First-principles data

Calculations on TlAsF6 (space group R-3) with r2SCAN meta-GGA yield a K0 of 20 GPa.
With r²SCAN+U, we obtain for CaCuGe₂O₆ (space group C2/c, monoclinic) a heat of formation of -2.01 eV atom⁻¹.
Calculations on CaAgSn2 (space group Cmcm) with r2SCAN meta-GGA yield an average Bader volume of Ca of 16.4 Å^3, an average Bader volume of Ag of 25.5 Å^3 and an average Bader volume of Sn of 32.0 Å^3.
Calculations on BaYAgS₃ (barium yttrium silver sulfide) (space group C2/m, monoclinic) with r²SCAN+rVV10 yield a b-axis electron effective mass of 0.34 m_0, an electron effective mass along c of 0.39 m_0 and an electron effective mass m* parallel to the reciprocal axis a* of 1.0 m_0.